Sn_Al in tetragonal PtCuAl4 [I422, no. 97] (1 in every 16 substituted) was studied in r2SCAN, where its density of states N(E) averaged over approximately E_F ± 0.4 eV equals 0.334 states/eV per atom.
Within LAK, Al_Si (site 3 of 4) in monoclinic TiPdNi2Si4 [Pm, no. 6] (12.5% Al doping) is found to have a density of states N(E) averaged over approximately E_F ± 0.4 eV of 0.528 states/eV per atom.
W_Ti in trigonal TiNbCN [P3m1, no. 156] (1 in every 9 substituted) was studied in PBE, where its density of states N(E) averaged over approximately E_F ± 0.4 eV equals 0.340 states/eV per atom.
Neutral W_i in hexagonal NbWTe4 [P-6m2, no. 187] (24-atom supercell) was studied in BLYP (remark: doubtful: the average over energy may be far from the value at the Fermi level itself, and can even change the other way), where its density of states N(E) averaged over approximately E_F ± 0.4 eV equals 0.532 states/eV per atom.
Within revPBE, trigonal W2ReO9 [P-3m1, no. 164] is found to have a density of states N(E) averaged over approximately E_F ± 0.4 eV of 0.142 states/eV per atom.
trigonal TaWSSe3 [P3m1, no. 156] was studied in r2SCAN+rVV10 (remark: doubtful), where its density of states N(E) averaged over approximately E_F ± 0.4 eV equals 0.329 states/eV per atom.
Mn_Mo in hexagonal MoCu2Rh [P-6m2, no. 187] (11.1% Mn doping) was studied in PBE, where its density of states N(E) averaged over approximately E_F ± 0.4 eV equals 0.841 states/eV per atom, its spin polarisation in the vicinity of the Fermi level equals -0.12 %, its total spin moment m_s of the cell equals 2.756 μ_B and its maximum atom-resolved spin moment equals 2.590 μ_B.
Within LDA, Hf3NbC4 [R-3m] is found to have a density of states N(E) averaged over approximately E_F ± 0.4 eV of 0.234 states/eV per atom.